Simulation summary

1. tetragonal ZrHfSi2O8 (I-4m2): DFT (LDA) computed width of the largest electronic gap close to EF 4.852 eV, computed energy gap between occupied and unoccupied states 4.852 eV
2. ZrTiO4 (P21), (001) surface, 15.2 Å film: DFT-PBEsol γ_surf 2.34 J/m2
3. osbornite (TiN), (001) surface plane, 12.7 Å thick: DFT-PBE work function Φ 2.93 eV; vs lab value: TiN (Fm-3m): work function 4.5 eV
4. FeS (P4/nmm), sheet, 1 layer: PBE+D3(BJ) work function Φ 4.79 eV
5. chalcopyrite ZnGeP2 (I-42d), neutral missing phosphorus atom, 32 atoms per supercell, pure elements as reference: PET-OMat-S (machine-learned potential) E_form 1.86 eV
6. rhombohedral InSc3N4 (R-3m), (11-20) surface plane, 6.5 Å thick: DFT-PBE mean nearest-neighbour distance 2.097 Å, vertical distance between the film's topmost and bottommost nuclei 4.852 Å, shortest nearest-neighbor distance 2.054 Å
7. TaMoS4 (P-6m2): DFT-PBEsol DOS within ~0.4 eV of EF 0.332 states/eV per atom
8. tetragonal Ni2SrGe2 (I4/mmm), (101) surface plane, 11.5 Å thick: DFT (LDA) DOS within ~0.2 eV of EF 0.662 states/eV per atom